Simulation summary

TaPO<sub>5</sub> [P4/nmm]
functional: HSE
calculated VBM–CBM gap: 5.5 eV